When an Al-for-Ge substitution in skutterudite SrPt₄Ge₁₂ (site fraction 1/24) is calculated with N12 (remark: doubtful: it includes the strain energy of another functional's geometry), the substitutional energy is 0.2 eV.
When the (112̄0) face of Y₂C electride (space group R3̄m, no. 166) (5.3 Å slab) is calculated with DFT-LDA, the density of states within about 0.2 eV of the Fermi energy is 1.203 states/eV per atom.
When a Se-for-I substitution (site 1 of 4) in TlAlI₄ (space group P2₁/c, no. 14) (site fraction 1/16) is calculated with hybrid DFT (HSE06), the cell length a is 8.063 Å, the unit-cell parameter b is 8.512 Å, the c-axis length is 16.70 Å, the mean dopant–nearest-neighbour distance is 2.367 Å and the change in cell volume per atom is 1.393 %.
When LiAg₂VS₃Se (space group Cm, no. 8) is calculated with hybrid DFT (HSE06), the onset of the high-absorption region (α ≥ 10/μm) is 2.676 eV, the R at 589 nm is 19.75 %, the 589 nm refractive index is 2.595, the k (589 nm) is 0.104, the 193 nm refractive index is 1.572 and the k (193 nm) is 0.738.
We ran DFT (PBEsol) on Si substituting for Al in TiRhCuAl (space group F-43m) (1 in 8) and found that its density of states within about 0.4 eV of the Fermi energy is 0.661 states/eV per atom.
When In substituting for Ga (2-fold site) in SrNi2Ga9 (space group P6/mmm) (1 in 18) is calculated with DFT (PBEsol) (remark: doubtful: the cell's symmetry or starting geometry may have kept it from a lower structure), the substitutional energy is 0.7 eV.
We ran DFT (r2SCAN) on Pb2CdTe3 (space group Immm) and found that its formation energy from the elements is -0.5 eV/atom.
As measured, undoped Mo3S4 (Mo6PbS8 type, R-3) has a band gap of 0 eV (a metal, no gap). We ran DFT (PBEsol) on a Se-for-S substitution (3-fold site) in Chevrel-phase Mo₃S₄ (site fraction 1/16) and found that its computed largest E_g near the Fermi energy is 0.210 eV and its computed HOMO-LUMO gap is 0.000 eV.
When an As-for-Cd substitution in monteponite (CdO) (site fraction 1/16) is calculated with r2SCAN+D3(BJ)-ATM, the density of states within about 0.4 eV of the Fermi energy is 0.047 states/eV per atom.
We ran SOGGA on the (110) face of Ba₂MgSeO₆ (space group Fm3̄m, no. 225) (5.6 Å slab) and found that its conduction band minimum below the vacuum level is 3.6 eV.
We ran r2SCAN+rVV10 on a neutral C vacancy in Mn2AuC (space group P63/mmc) (32-atom cell) and found that its density of states within about 0.4 eV of the Fermi energy is 0.408 states/eV per atom, its spin polarization ratio near the Fermi energy is -44.70 %, its total spin magnetic moment of the cell is 47.95 μ_B and its max. atomic spin moment m_s is 3.292 μ_B.
We ran EAM (force field) on the (110) face of ZrAu₂Al (space group Fm3̄m, no. 225) (4.6 Å slab) and found that its surface energy γ is 1.0 J m-2.
We ran hybrid DFT (HSE06) on the (110) face of Ca₃Al₂Ge₄ (space group C2/m, no. 12) (3.8 Å slab) and found that its conduction band minimum below the vacuum level is 2.9 eV.
When the (101̄0) face of MgRh₃In₂ (space group P3̄m1, no. 164) (15.5 Å slab) is calculated with r2SCAN+D3(BJ)-ATM, the density of states within about 0.2 eV of the Fermi energy is 0.378 states/eV per atom.
We ran sX-LDA on the (100) surface of Cd2SeTe (space group P4/nmm) (4.2 Å film) (remark: doubtful: this k-mesh is coarse for a metal) and found that its conduction band minimum below the vacuum level is 4.2 eV.
When V₄AuSiB₂ (space group Amm2, no. 38) is calculated with r2SCAN+D3(BJ), the computed band gap is 0.0 eV.
We ran DFT (PBEsol) on a Cu-for-Ni substitution in ScNi₂Al₃ (space group P6₃/mmc, no. 194) (site fraction 1/16) and found that its density of states within about 0.4 eV of the Fermi energy is 0.430 states/eV per atom.
Experiment gives undoped GeO2 (hexagonal, quartz type, P3121) a band gap of 6.6 eV. We ran HISS on a Se-for-O substitution in hexagonal GeO₂ (2.08% Se-doped) (remark: doubtful: the cell isn't fully relaxed) and found that its computed largest E_g near the Fermi energy is 4.481 eV and its computed HOMO-LUMO gap is 4.481 eV.
We ran r2SCAN+rVV10 on the (100) face of Cd₄FeOSe₄ (space group I4̄, no. 82) (4.5 Å slab) and found that its ionization energy is 5.2 eV.
We ran DFT (r2SCAN) on a neutral Ge vacancy (site 3 of 3) in FeGe3 (space group P-1) (32-atom cell) and found that its computed HOMO-LUMO gap is 0.000 eV.
When Pt₆AlIn (space group Fm3̄m, no. 225) is calculated with DFT (PBEsol), the density of states within about 0.4 eV of the Fermi energy is 0.625 states/eV per atom, the Hill-averaged shear modulus G_H is 90.94 GPa, the Young's modulus (Voigt–Reuss–Hill average) is 242.3 GPa, the second-order elastic constant C11 is 330.8 GPa, the second-order elastic constant C12 is 195.1 GPa and the second-order elastic constant C44 is 110.7 GPa.
When Rh₂Al₃In₃ (space group Pmc2₁, no. 26) is calculated with PET-OMat-S (machine-learned potential), the ω_max(Γ) of the simulation cell is 327.5 1/cm and the mixing energy relative to RhIn₃ and RhAl₃ in the Pnma structure is 68.80 meV per atom.
We ran DFT (PBEsol) on the (110) face of Cs₂NaTiF₆ (space group Fm3̄m, no. 225) (9.3 Å slab) and found that its total magnetic moment per atom is 0.1 Bohr magnetons per atom.
We ran vdW-DF2 on Pt₅Se₆Te₄ (space group P3̄m1, no. 164) and found that its density of states within about 0.4 eV of the Fermi energy is 0.345 states/eV per atom.
We ran DFT (PBEsol) on a neutral Hf vacancy (3-fold site) in Cr2Hf2C3 (space group R3m) (28-atom cell) (remark: doubtful) and found that its density of states within about 0.4 eV of the Fermi energy is 0.497 states/eV per atom, its spin polarization ratio near the Fermi energy is -29.45 %, its total spin magnetic moment of the cell is 2.711 μ_B and its max. atomic spin moment m_s is 1.301 μ_B.
When the (112̄0) face of Al₄PAs₃ (space group P3m1, no. 156) (9.9 Å slab) is calculated with hybrid DFT (HSE06), the ionization energy is 6.0 eV.
We ran PET-MAD-S 1.6 (machine-learned potential) on Mg₂Pd₃Sb (space group P3̄m1, no. 164) and found that its wavenumber of the lowest-lying optical phonon at the Brillouin zone centre (negative if imaginary) is 72.70 1/cm.
When the neutral Y self-interstitial in Y₈C₃NS₄ (space group R3̄m, no. 166) (supercell of 32 atoms) is calculated with r2SCAN+D3(BJ), the density of states within about 0.4 eV of the Fermi energy is 0.208 states/eV per atom.
When CrRh₃ (space group Pm3̄m, no. 221) is calculated with DFT-LDA, the density of states within about 0.2 eV of the Fermi energy is 0.980 states/eV per atom, the mean magnitude of the group velocity on the Fermi surface is 4.645 10⁵ m/s, the spin polarization ratio near the Fermi energy is 39.93 % and the max. atomic spin moment m_s is 1.518 μ_B.
When the (101) surface of Ba4AgIn (space group P4/mmm) (15.9 Å film) is calculated with HISS, the electron work function is 2.3 eV.
We ran PET-OMat-S (machine-learned potential) on Ca₈As₄BrClI₂ (space group P2/m, no. 10) and found that its Hill-averaged shear modulus G_H is 17.63 GPa, its Young's modulus (Voigt–Reuss–Hill average) is 44.30 GPa, its ω_max(Γ) of the simulation cell is 231.6 1/cm, its mixing energy relative to Ca₄As₂BrI and Ca₄As₂ClI in the R3̄m structure is 1.060 meV per atom, its isotropic Poisson ratio (VRH) is 0.256 and its longitudinal wave velocity of the polycrystalline aggregate is 3.950 km s⁻¹.
We ran PET-OMat-S (machine-learned potential) on Hf₅In (space group P4/mmm, no. 123) and found that its Hill-averaged shear modulus G_H is 34.73 GPa, its Young's modulus (Voigt–Reuss–Hill average) is 92.10 GPa, its second-order elastic constant C11 is 154.6 GPa, its second-order elastic constant C12 is 36.16 GPa, its second-order elastic constant C13 is 78.86 GPa and its second-order elastic constant C33 is 99.44 GPa.